First-principles data

melt-quenched amorphous InGaZnO4 (quench rate 3 K/ps), Zn atom (neighbours O at 1.94, 1.94, 1.99 and 2.05 Å; H at 2.13 Å; nearest metal Zn at 2.81 Å; 2.13 Å from the defect) at interstitial H (charge 0; as H on metal; nearest metals Zn at 1.8 Å, Zn at 2.1 Å, In at 2.6 Å, Zn at 2.8 Å and In at 3.1 Å); r2SCAN (remark: a learned potential made the glass; the structure isn't a minimum in HSE06; this form is never the stable one in HSE06); atomic s spin population ρs in the PAW sphere -0.006 electrons; p-orbital spin population in the atom's PAW sphere -0.005 electrons; d contribution to the atomic spin moment inside the PAW sphere 0.018 electrons